DFT results

Q: What does HSE give for CuSe2Cl (space group P21/c)?
A: The calculated band gap is 1.5 eV.
When it is measured, the optical gap is 1.6 eV (single crystal, 298 K, spectral reflectance).

Task: estimate the HSE result for K2NaAs2 (space group C2/c).
Answer: calculated band gap 0.2 eV

Q: What does r2SCAN + spin-orbit coupling give for K4SnSiS6 (space group P1)?
A: The r²SCAN bandgap including SOC is 2.90 eV.

Q: What does r²SCAN give for UPu6O12 (space group R-3)?
A: The average volume per atom is 15 Å³ per atom.